DFT results

Ge0.633Hg0.367Te [R3m], random alloy | r²SCAN+rVV10 | mixing energy 5.6 meV/atom | interaction parameter 0.049 eV per shared site | density 7.49 g/cm³ | volume above Vegard's law 0.3 %